| formula | system | theory | remark | ¹⁷O quadrupolar coupling constant C_Q [MHz] |
|---|---|---|---|---|
| amorphous InGaZnO4 with a low mass density of 5.53 g cm⁻³ | O atom (bonded to 2 In and 2 Zn; to 2 In and 1 Zn without the defect; 2.89 Å from the defect) at an O vacancy (charge 0; the missing O was bonded to 1 In and 2 Ga; nearest metals Ga at 1.5 Å, In at 1.7 Å, Ga at 2.5 Å, Zn at 3.3 Å and In at 3.4 Å) | HSE06 on r2SCAN geometries | such values missed their lab check; a learned potential made the glass | -2.95 |